DFT results

r2SCAN+rVV10 with HSE06 band edges gives V(Cl) in Cl4I2Rb2Se (space group #87) an E(+/0) - E_VBM of 0.83 eV, an E_CBM - E(+/0) of 1.17 eV, an E(0/−) - E_VBM of 1.39 eV and an E_CBM - E(0/−) of 0.62 eV.
r2SCAN with HSE06 band edges predicts that Ce on Tb's site in Tb3WO6(BO3) (space group P63) (remark: further charges may be stable; 4f levels left out) has an E(+/0) - E_VBM of 3.02 eV and an E_CBM - E(+/0) of 1.85 eV.
r2SCAN+rVV10 with HSE06 band edges gives F on Te's site in CsAg5Te3 (space group P42/mnm) (site 4f at 0.4 0.4 0) (remark: further charges may be stable) an E(+/−) - E_VBM of 0.48 eV and an E_CBM - E(+/−) of 0.04 eV.
HSE06 hybrid DFT gives P(S) in ErNaS2 (space group #166) (remark: further charges may be stable; 4f levels left out) an E(2+/0) - E_VBM of 0.67 eV, an E_CBM - E(2+/0) of 2.59 eV, an E(0/−) - E_VBM of 1.22 eV and an E_CBM - E(0/−) of 2.03 eV.
HSE06 hybrid DFT gives C(N) in GaN4PZn2 (space group #82) an E(+/0) - E_VBM of 0.37 eV, an E_CBM - E(+/0) of 3.51 eV, an E(0/−) - E_VBM of 1.37 eV and an E_CBM - E(0/−) of 2.51 eV.
r2SCAN with HSE06 band edges gives Ti(i) in Ge2O6Ti (space group #15) (remark: further charges may be stable) an E(4+/3+) - E_VBM of 2.10 eV, an E_CBM - E(4+/3+) of 3.03 eV, an E(3+/2+) - E_VBM of 3.72 eV and an E_CBM - E(3+/2+) of 1.40 eV.
HSE06 hybrid DFT predicts that Al(Si) in HfNa2O7Si2 (space group #2) (site 2i at 0.27 0.85 0.85) has an E(0/−) - E_VBM of 0.99 eV and an E_CBM - E(0/−) of 5.49 eV.
r2SCAN with HSE06 band edges gives N(O) in spurrite CCa5O11Si2 (site 4e at 0.26 0.7 0.21) (remark: further charges may be stable) an E(0/−) - E_VBM of 2.09 eV and an E_CBM - E(0/−) of 4.30 eV.